According to r2SCAN+rVV10, Ag2 S1 (Cmcm) has a shear modulus of 10 GPa and a Young's modulus of 29 GPa.
According to r2SCAN+U, Mg30 O32 Sn1 Zn1 (P4/mmm) has a shear modulus of 119 GPa and a Young's modulus of 287 GPa.
At the DFT (r2SCAN) level, Ba2 Pt1 Zn1 (R3m) shows a shear modulus of 7 GPa and a Young's modulus of 18 GPa.
At the DFT (r2SCAN) level, Cr2 F5 (C2/c) shows a shear modulus of 33 GPa and a Young's modulus of 81 GPa.
At the r2SCAN+U level, Ge1 Li2 O5 Ti1 (P4/nmm) shows a shear modulus of 57 GPa and a Young's modulus of 144 GPa.
According to DFT (r2SCAN), ordered HgSn0.5Ge0.5P2 (I-4) has a shear modulus of 36 GPa and a Young's modulus of 92 GPa.
At the r2SCAN+U level, Ge1 O9 V3 (P42_12) shows a shear modulus of 28 GPa and a Young's modulus of 64 GPa.
At the DFT (r2SCAN) level, Ru shows a shear modulus of 210 GPa and a Young's modulus of 522 GPa. In the lab, it shows a shear modulus of 176 GPa and a Young's modulus of 410 GPa (293 K).
According to DFT (r2SCAN), Ca2Pt7InP3 (I-4m2) has a shear modulus of 51 GPa and a Young's modulus of 139 GPa.
According to DFT (r2SCAN), Co4 Hf3 Si4 (Immm) (no spin) has a shear modulus of 120 GPa and a Young's modulus of 299 GPa.
At the r2SCAN+rVV10 level, As2 Be2 Mg1 (P-3m1) shows a shear modulus of 54 GPa and a Young's modulus of 132 GPa.
According to r2SCAN+rVV10, CrTeBr (Pmmn) has a shear modulus of 20 GPa and a Young's modulus of 49 GPa.
At the DFT (r2SCAN) level, Bi1 Ni1 O3 (P2_1/c) shows a shear modulus of 69 GPa and a Young's modulus of 179 GPa.
At the DFT (r2SCAN) level, Bi1 Se1 Te1 (C2/m) shows a shear modulus of 6 GPa and a Young's modulus of 15 GPa.
At the r2SCAN+rVV10 level, thorutite (ThTi2O6) shows a shear modulus of 70 GPa and a Young's modulus of 183 GPa.
At the r2SCAN+rVV10 level, SiS2 (P42/nmc) shows a shear modulus of 23 GPa and a Young's modulus of 56 GPa.
At the r2SCAN+U level, K1 Mn1 Nd1 O6 W1 (P2_1) shows a shear modulus of 59 GPa and a Young's modulus of 153 GPa.
According to r2SCAN+rVV10, GaGeSe (R-3m) has a shear modulus of 24 GPa and a Young's modulus of 60 GPa.
According to r2SCAN+rVV10, AgCd2AlSe2S2 (Cm) has a shear modulus of 15 GPa and a Young's modulus of 41 GPa.
At the DFT (r2SCAN) level, Mg3TeSe2 (Cmc21) shows a shear modulus of 16 GPa and a Young's modulus of 43 GPa.
According to DFT (r2SCAN), Cu1 Mn2 O12 P3 (P-1) has a shear modulus of 45 GPa and a Young's modulus of 111 GPa.
At the DFT (r2SCAN) level, Bi3 Ni2 (P6_3/mmc) shows a shear modulus of 22 GPa and a Young's modulus of 60 GPa.
At the r2SCAN+rVV10 level, Cd1 Ge1 K2 S4 (I-42m) shows a shear modulus of 17 GPa and a Young's modulus of 43 GPa.
At the DFT (r2SCAN) level, As2 Ca2 Cd1 (Cmc2_1) shows a shear modulus of 30 GPa and a Young's modulus of 74 GPa.
According to DFT (r2SCAN), Ca1 Co1 O5 Ru1 (P-1) has a shear modulus of 56 GPa and a Young's modulus of 146 GPa.
According to DFT (r2SCAN), Ag2 Li5 Sr3 (P4/mbm) has a shear modulus of 10 GPa and a Young's modulus of 25 GPa.
According to DFT (r2SCAN), Hf3 Lu4 O12 (P-1) has a shear modulus of 83 GPa and a Young's modulus of 217 GPa.
At the r2SCAN+U level, As1 O10 V3 (P-4m2) shows a shear modulus of 34 GPa and a Young's modulus of 83 GPa.
At the r2SCAN+U level, CaFeO2 (P-421m) shows a shear modulus of 48 GPa and a Young's modulus of 126 GPa.
At the DFT (r2SCAN) level, B3 Cr5 (I4/mcm) shows a shear modulus of 216 GPa and a Young's modulus of 527 GPa.
According to DFT (r2SCAN), Nb3 Sb1 Te3 (P6_3/m) has a shear modulus of 39 GPa and a Young's modulus of 99 GPa.
At the r2SCAN+rVV10 level, CaY3 (P-6m2) shows a shear modulus of 21 GPa and a Young's modulus of 52 GPa.